formula, symmetry, case, functional, remark, result
MnFe2PdNi2, "Pmmm, #47", -, GGA-PBEsol, not the ground state, volume 11.7 Å³/atom
MnSn2TaO8, "Immm, #71", -, r2SCAN+rVV10, -, volume 11.6 Å³/atom
NiVO4, "P2/c, #13", -, PET-OMat-S (machine-learned potential), -, volume 10.5 Å³/atom
Mn2CSb, "P6_3/mmc, #194", -, GGA-PBEsol, -, magnetic moment 0.98 μB/atom
ZrCu4Zn, "F-43m, #216", -, GGA-PBEsol, -, density of states within about 0.2 eV of the Fermi level 0.273 states/eV per atom; shear modulus (Hill average) 66.22 GPa; Young's modulus (Hill average) 173.4 GPa; elastic constant C11 215.7 GPa; elastic constant C12 119.9 GPa; elastic constant C44 82.26 GPa
MgCdZnSe3, P63mc, at 1.5 GPa, PBEsol+U, -, electron effective mass 0.11 m_e
TaSn2Pt2Se10, "C2/m, #12", -, MACE-MPA-0 (machine-learned potential), doubtful: it includes the strain energy of another functional's geometry, formation energy -0.41 eV/atom
CaWS4, "P2/c, #13", -, GGA-PBEsol, -, calculated smallest direct gap 0.632 eV